| crystal | space group | case | functional | remark | highest zone-center phonon [cm⁻¹] |
|---|---|---|---|---|---|
| YFe$_{2}$CoC | #123 | - | SevenNet-l3i5 (machine-learned potential) | without LO-TO splitting | 450 |
| NaPtTl$_{2}$F$_{6}$ | #139 | - | SevenNet-0 (machine-learned potential) | doubtful; without LO-TO splitting | 444 |
| FeNiCu$_{2}$ | #119 | - | PBEsol | without LO-TO splitting | 279 |
| PbBi$_{2}$O$_{4}$ | #12 | - | MACE-MPA-0 (machine-learned potential) | without LO-TO splitting | 456 |
| AgNi2Sn4 | R-3m | - | PET-OMat-S (machine-learned potential) | without LO-TO splitting | 184 |
| C15 UAl$_{2}$ | - | +2.4% uniaxial deformation along [001], cell otherwise fixed | PBEsol | without LO-TO splitting | 434 |
| CoRh | #129 | - | MACE-MPA-0 (machine-learned potential) | without LO-TO splitting | 218 |
| CsRbCu$_{6}$Se$_{4}$ | #8 | - | SevenNet-l3i5 (machine-learned potential) | without LO-TO splitting | 197 |